rutile (titanium dioxide), Zn<sub>Ti</sub> defect, charge -2, atom: O with 2 Ti at 1.87 to 1.88 Å and 1 Zn at 2.07 Å, 2.1 Å from the defect
functional: PBEsol ΔSCF on r2SCAN geometries
remark: such values missed their lab check
core-level O 1s binding-energy shift (relative to the perfect crystal): -0.13 eV

silicon carbide [F-43m], vanadium on a silicon site at an antiphase domain boundary lying on (110), with an in-plane translation away from the ideal structure, q = +1
functional: PBEsol on r2SCAN geometries
remark: not checked against measurements
segregation energy (on the site nearest the fault plane, negative if bound): -0.097 eV
segregation energy (on the lowest site near the fault, negative if bound): -0.413 eV

InGaZnO<sub>4</sub> (amorphous), Zn atom (bonded to 4 O; 3.76 Å from the defect) at an O vacancy holding one H (charge +1; as H on metal; the missing O was bonded to 1 Ga and 3 Zn; nearest metals Zn at 1.8 Å, Zn at 1.9 Å, Zn at 2.6 Å, Ga at 3.0 Å and In at 3.4 Å)
functional: DFT (r2SCAN)
remark: such values missed their lab check; a learned potential made the glass
quadrupole coupling C_Q of ⁶⁷Zn: 28.7 MHz
field-gradient asymmetry η: 0.56

gas-phase dissociative electron attachment e⁻ + Zr(OtBu) → Zr + OtBu⁻
functional: PBE0-D3(BJ)//ωB97X-D3(BJ)
remark: not checked against measurements; an atom's spin-orbit lowering may be too small
thermochemical threshold energy at 0 K: 3.20 eV